Calculated properties

KNa4Pd3F12 (space group Im-3) by r2SCAN meta-GGA => ⟨μ_spin(Pd)⟩ including induced moments 0.33 Bohr magnetons